Simulation summary

crystal; space group; system; theory; remark; result
Al2 As1 In1 Sb2; P1; neutral indium vacancy (V_In) (site 1 of 2), 24-atom cell; r2SCAN; -; "mean outward displacement of first-shell atoms from the defect site -0.289 Å; maximum displacement of a host atom from its unrelaxed position 0.536 Å"
Sb4 Te3; R-3m; sulfur atom occupying a tellurium lattice site (S_Te) (3-fold site), 1 in 12; LDA; doubtful: it includes the strain energy of another functional's geometry; ΔE_sub -0.28 eV
Hf2 N4 Zr3; P-3m1; (10-11) slab, 10.9 Å film; r2SCAN+SOC; doubtful: it includes the strain energy of another functional's geometry; γ_surf 2.20 J/m^2
cubic Ti2C; -; arsenic atom occupying a titanium lattice site (As_Ti), 1 in 32; LDA; -; D(E) averaged from about 0.4 eV below to about 0.4 eV above EF 0.607 states/eV per atom
Co1 H6 K1 Rb2; Fm-3m; neutral hydrogen self-interstitial (H_i), 40-atom cell, from the pure elements; HSE06; doubtful: it includes the strain energy of another functional's geometry; formation energy 2.07 eV
SnGeSiO6; P312; (11-20) surface, 9.6 Å film; HSE06; -; ionization potential 8.98 eV
Au4 Ba1 Pd2; I4/mmm; neutral gold on the barium site (Au_Ba), 28-atom cell, from the pure elements; r2SCAN; doubtful: two programs disagree under PBEsol; formation energy 3.57 eV
As4 Mg1 Sn2 Zn1; I-4; silicon atom occupying an arsenic lattice site (Si_As), 1 in 16; HSE06; -; "computed width of the largest electronic gap close to EF 0.660 eV; computed E_gap (HOMO-LUMO) 0.000 eV"